Formula	Space group	Case	Functional	Remark	Result
Ba2Bi2O7	Imma	Mn on Bi's site, site 4b at 0 0 0.5, in equilibrium with the phases into which the crystal would decompose	r2SCAN with HSE06 band edges	further charges may be stable	formation energy with Fermi level at valence band top (charge +2) 0.68 eV; formation energy with Fermi level at valence band top (charge +1) 1.30 eV
Sr4Hf3SnO12	P-1	Hf vacancy, site 1b at 0 0 0.5, in the growth that favours it most	r2SCAN with HSE06 band edges	-	formation energy with Fermi level at valence band top (charge +4) 2.02 eV; formation energy with Fermi level at valence band top (charge +2) 4.29 eV
AgAlO2	Pna21	Si on Al's site, in equilibrium with the phases into which the crystal would decompose	r2SCAN with HSE06 band edges	further charges may be stable	formation energy with Fermi level at valence band top (charge 0) 0.99 eV
BaZrO3	I4/mcm	Nb_Zr, in the growth that favours it most	r2SCAN with HSE06 band edges	further charges may be stable	formation energy with Fermi level at valence band top (charge +1) -3.75 eV; formation energy with Fermi level at valence band top (charge 0) 0.09 eV; formation energy with Fermi level at valence band top (charge -1) 4.87 eV; formation energy with Fermi level at valence band top (charge -2) 9.51 eV
MgGaF5	C2221	Mg on Ga's site, in the growth that favours it most	r2SCAN with HSE06 band edges	further charges may be stable	formation energy with Fermi level at valence band top (charge 0) 0.75 eV
Ta2O5	Cm	W_Ta, site 2a at 0.48 0 0.45, in the growth that favours it most	r2SCAN with HSE06 band edges	-	formation energy with Fermi level at valence band top (charge +1) -0.03 eV; formation energy with Fermi level at valence band top (charge 0) 3.71 eV; formation energy with Fermi level at valence band top (charge -1) 7.92 eV
double perovskite SmSr2SbO6	-	antimony antisite on the samarium site, Δμ at the growth limit of lowest defect ΔHf	r2SCAN with HSE06 band edges	further charges may be stable	formation energy with Fermi level at valence band top (charge 0) 1.24 eV
Ti3GeO8	C222	O_i, in the growth that favours it most	r2SCAN with HSE06 band edges	further charges may be stable	formation energy with Fermi level at valence band top (charge +4) 0.26 eV; formation energy with Fermi level at valence band top (charge +3) -0.55 eV; formation energy with Fermi level at valence band top (charge +2) 0.25 eV
ordered Hf0.5Zr0.5O2	P-1	O_i, in the growth that favours it most	r2SCAN with HSE06 band edges	-	formation energy with Fermi level at valence band top (charge +2) 0.89 eV
Y2Mo3O12	P-421m	O_i, in the growth that favours it most	r2SCAN with HSE06 band edges	-	formation energy with Fermi level at valence band top (charge +2) 0.24 eV; formation energy with Fermi level at valence band top (charge +1) 1.17 eV
Ba3(BO3)As	P63/mmc	Sm_Ba, site 2b at 0 0 0.25, in the growth that favours it most	r2SCAN with HSE06 band edges	further charges may be stable	formation energy with Fermi level at valence band top (charge +1) -0.54 eV; formation energy with Fermi level at valence band top (charge 0) 1.69 eV
ZnSiAsP	Cc	Mn_Zn, in the growth that favours it most	r2SCAN with HSE06 band edges	further charges may be stable	formation energy with Fermi level at valence band top (charge +1) 0.43 eV; formation energy with Fermi level at valence band top (charge 0) 0.26 eV